Calculated properties

HfZrTi2O8 (I-4, no. 82)
functional: PBEsol+U
calculated E_g: 3.58 eV

MgHg3ZnTe5 (Imm2, no. 44)
functional: PET-OMat-S (machine-learned potential)
lowest zone-center optical phonon frequency (negative if imaginary): 21.41 1/cm

Al3AsSb2 (Imm2), (010) surface, 6.3 Å film
functional: PBE0@PBE
electron affinity χ: 4.54 eV

Li6LaYBi4 (P2/m, no. 10), neutral Li self-interstitial (Li_{i}), 24-site supercell, all Δμ = 0 relative to the elemental phases
functional: PW91
E_f: 0.71 eV

Al3Ge (P63/mmc, no. 194)
functional: TPSS
mean density of states in a window of roughly ±0.4 eV centred on E_F: 0.442 states/eV per atom

Al4GeO8 (C2/m, no. 12), (001) face, t_film = 7.6 Å
functional: PBE+D3
electron affinity χ: 4.78 eV

GaAl5As6 (Cm, no. 8)
functional: DFT-r2SCAN
unit-cell parameter a: 14.89 angstrom
b: 4.006 angstrom
lattice parameter c: 9.561 angstrom

rutile-type ZnF2, (110) face, t_film = 10.2 Å
functional: PET-OMAD-S (machine-learned potential)
specific surface energy: 0.50 J/m2

YCoGa5 (P4/mmm, no. 123), neutral vacancy on the Co sublattice (V_{Co}), 28 atoms/cell
functional: DFT-PBE
average outward displacement of the defect's nearest neighbors: -0.050 angstrom
largest atomic shift in the host crystal: 0.053 angstrom

CdHgZnTe3 (Imm2, no. 44), (010) face, t_film = 9.2 Å
functional: GLLB-SC
calculated E_g: 1.86 eV

TaNbN2 (P-6m2), (11-20) surface, 4.4 Å film
functional: DFT-PBEsol
E_vac − E_F: 4.06 eV

WMoO4 (Cm, no. 8), 2D form, 1 layer thick
functional: DFT (LDA)
ionization potential: 6.74 eV

ZrTi2N3 (P-3m1, no. 164), neutral B in an interstitial position (B_{i}), 24-site supercell, all Δμ = 0 relative to the elemental phases
functional: SevenNet-0 (machine-learned potential)
E_f: 2.94 eV

HfVS4 (P-3m1, no. 164), Fe at the vanadium position (Fe_{V}), 1 of 4 replaced
functional: rev-vdW-DF2
mean density of states in a window of roughly ±0.4 eV centred on E_F: 0.484 states/eV per atom
degree of spin polarisation around E_F: 14.86 %
total spin magnetic moment of the cell: 4.79 μ_B
largest atomic spin magnetic moment: 2.094 μ_B

Hg4TeSe3 (P-43m, no. 215)
functional: DFT (LDA)
maximum phonon frequency at Γ (simulation cell): 186.0 1/cm
ΔE_mix vs. F-43m HgSe and F-43m HgTe: 7.481 meV atom⁻¹

Cd3S2Se (P3m1), (11-20) surface, 8.5 Å film
functional: DFT-HSE06
calculated E_g: 2.49 eV